Q: What does PBE+D3(BJ) give for a sheet of MnBi2Te4 (two layers, parallel, Te over a deeper Te)?
A: The E$_{vac}$ − E$_{CBM}$ is 4.1 eV.

Task: estimate the PBE+D3 result for an atomically thin sheet of InGaTe$_2$ (parallel bilayer, Te-on-Te stacking) (remark: doubtful).
Answer: E$_{vac}$ − E$_{CBM}$ 4.1 eV

Task: estimate the r²SCAN+D3(BJ) result for an atomically thin sheet of Bi$_2$Te$_3$ (bilayer, parallel stacking, Te above subsurface Te).
Answer: E$_{vac}$ − E$_{CBM}$ 4.3 eV

Q: What does LAK give for an atomically thin sheet of WSSe (two monolayers stacked with a 180° twist, sulfur above selenium) (remark: doubtful)?
A: The E$_{vac}$ − E$_{CBM}$ is 3.2 eV.

Q: What does DFT-LDA give for an atomically thin sheet of ZrSeTe (bilayer, parallel stacking, Te over Se) (remark: doubtful)?
A: The E$_{vac}$ − E$_{CBM}$ is 5.5 eV.

Task: estimate the HSE06@PBE result for an atomically thin sheet of InTe (parallel bilayer, Te-on-Te stacking).
Answer: E$_{vac}$ − E$_{CBM}$ 3.7 eV

Q: What does DFT-LDA give for an atomically thin sheet of PbSe (parallel-stacked bilayer with Pb in the hollow position) (remark: doubtful)?
A: The E$_{vac}$ − E$_{CBM}$ is 5.8 eV.

Task: estimate the PBE+D3 result for an atomically thin sheet of SnZnSe$_2$ (remark: doubtful).
Answer: E$_{vac}$ − E$_{CBM}$ 4.9 eV

Q: What does DFT-LDA give for an atomically thin sheet of Al$_2$SeS (parallel-stacked bilayer with Se in the hollow position) (remark: doubtful)?
A: The E$_{vac}$ − E$_{CBM}$ is 4.1 eV.

Q: What does HSE06 hybrid DFT give for an atomically thin sheet of ZrSSe (bilayer, parallel stacking, Se over Zr) (remark: doubtful)?
A: The E$_{vac}$ − E$_{CBM}$ is 5.0 eV.

Task: estimate the rVV10 result for a sheet of InGaS2 (two layers, parallel, S over S) (remark: doubtful).
Answer: E$_{vac}$ − E$_{CBM}$ 5.0 eV

Q: What does HSEsol give for a sheet of SnSSe (two layers, turned 180°, Se over Se) (remark: doubtful)?
A: The E$_{vac}$ − E$_{CBM}$ is 5.5 eV.